First-principles data

When Nb4InC3 (P63/mmc) (+1.6% uniaxial strain along [0001]) is calculated with DFT (r2SCAN), the density of states N(E) averaged over approximately EF ± 0.4 eV is 0.270 states/eV per atom, the strain-induced change in total energy is 3.292 meV per atom and the uniaxial stress σ (positive in tension) is 4.828 GPa.
When Sn6C5Ge (P3m1, #156) is calculated with r2SCAN+rVV10 (remark: doubtful), the density of states N(E) averaged over approximately EF ± 0.4 eV is 0.180 states/eV per atom.
We ran DFT (PBE) on Nb2W2GeSi7 (Pm, #6) and found that its density of states N(E) averaged over approximately EF ± 0.4 eV is 0.270 states/eV per atom.
When C14 TiZn2 (P63/mmc) is calculated with DFT (PBE), the density of states N(E) averaged over approximately EF ± 0.4 eV is 0.675 states/eV per atom, the spin polarisation of the electronic states near the Fermi level is -12.45 % and the max. atomic spin moment ms is 0.749 Bohr magnetons.
We ran r2SCAN+SOC on BiAl10InBa10 (Pmm2, #25) (+1.6% biaxial strain in the (001) plane) and found that its density of states N(E) averaged over approximately EF ± 0.4 eV is 0.455 states/eV per atom.
We ran DFT (PBEsol) on PdCo3Si8 (R-3m) (at 7.5 GPa) and found that its density of states N(E) averaged over approximately EF ± 0.4 eV is 0.268 states/eV per atom.
When NiCo2RuSi8 (Cm, #8) (+2.25% shear strain between [001] and [010]) is calculated with DFT (r2SCAN), the density of states N(E) averaged over approximately EF ± 0.4 eV is 0.324 states/eV per atom and the shearing stress (τ) is 1.503 GPa.
We ran DFT (PBEsol) on ordered CoAs0.5Sb0.5 (Cm, #8) and found that its density of states N(E) averaged over approximately EF ± 0.4 eV is 0.644 states/eV per atom.
We ran RPBE on ReW3S8 (P-6m2, #187) (at 1.5 GPa) and found that its density of states N(E) averaged over approximately EF ± 0.4 eV is 0.244 states/eV per atom.
When MnFePtNi (P4mm) (+3% biaxial strain in the (100) plane) is calculated with DFT (LDA), the density of states N(E) averaged over approximately EF ± 0.4 eV is 0.988 states/eV per atom, the max. atomic spin moment ms is 2.990 Bohr magnetons, the strain-induced change in total energy is 28.68 meV per atom and the mean biaxial stress (tension positive) is 12.40 GPa.
We ran DFT (r2SCAN) on Ti2ZrHfGe4Si4 (C222, #21) (-1.5% uniaxial strain along [010]) and found that its density of states N(E) averaged over approximately EF ± 0.4 eV is 0.323 states/eV per atom, its strain-induced change in total energy is 3.883 meV per atom and its uniaxial stress σ (positive in tension) is -5.123 GPa.
We ran rSCAN on TiIr2HfO8 (Pm, #6) (at 8 GPa) and found that its density of states N(E) averaged over approximately EF ± 0.4 eV is 0.304 states/eV per atom.